Simulation summary

According to r2SCAN shifted to the HSE06 gap, SrPtTeO6 [P312, no. 149] has a photon energy hν at the 1 per micron onset of direct absorption of 4.21 eV, a calculated absorption threshold measured from the band-gap energy of 0.14 eV, a photon energy hν at the 10 per micron onset of direct absorption of 4.40 eV, an α_direct at λ = 589 nm of 0.00 per μm and a limiting efficiency of a 0.5-micrometre-thick solar cell based on the direct absorption spectrum of 0.0 %.

According to r2SCAN+rVV10 shifted to the HSE06 gap, Cs2HgO2 [I4/mmm, no. 139] has a photon energy hν at the 1 per micron onset of direct absorption of 3.77 eV, a calculated absorption threshold measured from the band-gap energy of 0.33 eV, a photon energy hν at the 10 per micron onset of direct absorption of 4.09 eV, an α_direct at λ = 589 nm of 0.00 per μm and a limiting efficiency of a 0.5-micrometre-thick solar cell based on the direct absorption spectrum of 0.3 %.

According to r2SCAN+rVV10 shifted to the HSE06 gap, K3Na2TlCl6 [C2/m, no. 12] has a photon energy hν at the 1 per micron onset of direct absorption of 5.03 eV, a calculated absorption threshold measured from the band-gap energy of 0.04 eV, a photon energy hν at the 10 per micron onset of direct absorption of 5.40 eV, an α_direct at λ = 589 nm of 0.00 per μm and a limiting efficiency of a 0.5-micrometre-thick solar cell based on the direct absorption spectrum of 0.0 %.

At the r2SCAN+rVV10 shifted to the HSE06 gap level, RbMgRhCl6 [P312, no. 149] shows a photon energy hν at the 1 per micron onset of direct absorption of 3.66 eV, a calculated absorption threshold measured from the band-gap energy of 0.02 eV, a photon energy hν at the 10 per micron onset of direct absorption of 3.73 eV, an α_direct at λ = 589 nm of 0.00 per μm and a limiting efficiency of a 0.5-micrometre-thick solar cell based on the direct absorption spectrum of 0.7 %.

At the r2SCAN shifted to the HSE06 gap + spin-orbit coupling level, Cs2Pb(SO4)2 [R-3m, no. 166] shows a photon energy hν at the 1 per micron onset of direct absorption of 5.25 eV, a calculated absorption threshold measured from the band-gap energy of 0.24 eV, a photon energy hν at the 10 per micron onset of direct absorption of 5.25 eV, an α_direct at λ = 589 nm of 0.00 per μm and a limiting efficiency of a 0.5-micrometre-thick solar cell based on the direct absorption spectrum of 0.0 %.

According to r2SCAN+rVV10 shifted to the HSE06 gap, Cs2TlI3 [Immm, no. 71] has a photon energy hν at the 1 per micron onset of direct absorption of 4.14 eV, a calculated absorption threshold measured from the band-gap energy of 0.01 eV, a photon energy hν at the 10 per micron onset of direct absorption of 4.16 eV, an α_direct at λ = 589 nm of 0.00 per μm and a limiting efficiency of a 0.5-micrometre-thick solar cell based on the direct absorption spectrum of 0.0 %.

According to r2SCAN+U+rVV10 shifted to the HSE06 gap, Rb2CaCrCl6 [I4/mmm, no. 139] has a photon energy hν at the 1 per micron onset of direct absorption of 3.22 eV, a calculated absorption threshold measured from the band-gap energy of 0.15 eV, a photon energy hν at the 10 per micron onset of direct absorption of 6.13 eV, an α_direct at λ = 589 nm of 0.00 per μm and a limiting efficiency of a 0.5-micrometre-thick solar cell based on the direct absorption spectrum of 1.1 %.

At the r2SCAN+rVV10 shifted to the HSE06 gap level, RbNaS [P4/nmm, no. 129] shows a photon energy hν at the 1 per micron onset of direct absorption of 3.57 eV, a calculated absorption threshold measured from the band-gap energy of 0.10 eV, a photon energy hν at the 10 per micron onset of direct absorption of 4.49 eV, an α_direct at λ = 589 nm of 0.00 per μm and a limiting efficiency of a 0.5-micrometre-thick solar cell based on the direct absorption spectrum of 0.9 %.

At the r2SCAN+U shifted to the HSE06 gap level, Ni3(SeO3)3·H2O [P-1] shows a photon energy hν at the 1 per micron onset of direct absorption of 4.59 eV, a calculated absorption threshold measured from the band-gap energy of 0.04 eV, a photon energy hν at the 10 per micron onset of direct absorption of 5.38 eV, an α_direct at λ = 589 nm of 0.00 per μm and a limiting efficiency of a 0.5-micrometre-thick solar cell based on the direct absorption spectrum of 0.0 %.

At the r2SCAN shifted to the HSE06 gap level, TlHgZrF7 [Cmcm, no. 63] shows a photon energy hν at the 1 per micron onset of direct absorption of 5.61 eV, a calculated absorption threshold measured from the band-gap energy of 0.19 eV, a photon energy hν at the 10 per micron onset of direct absorption of 6.02 eV, an α_direct at λ = 589 nm of 0.00 per μm and a limiting efficiency of a 0.5-micrometre-thick solar cell based on the direct absorption spectrum of 0.0 %.

At the r2SCAN shifted to the HSE06 gap + spin-orbit coupling level, NaCa2NpO6 [R3, no. 146] shows a photon energy hν at the 1 per micron onset of direct absorption of 2.95 eV, a calculated absorption threshold measured from the band-gap energy of 0.02 eV, a photon energy hν at the 10 per micron onset of direct absorption of 4.37 eV, an α_direct at λ = 589 nm of 0.00 per μm and a limiting efficiency of a 0.5-micrometre-thick solar cell based on the direct absorption spectrum of 4.2 %.

According to r2SCAN+rVV10 shifted to the HSE06 gap, C10H10O4 [P-1] has a photon energy hν at the 1 per micron onset of direct absorption of 6.01 eV, a calculated absorption threshold measured from the band-gap energy of 0.04 eV, a photon energy hν at the 10 per micron onset of direct absorption of 6.50 eV, an α_direct at λ = 589 nm of 0.00 per μm and a limiting efficiency of a 0.5-micrometre-thick solar cell based on the direct absorption spectrum of 0.0 %.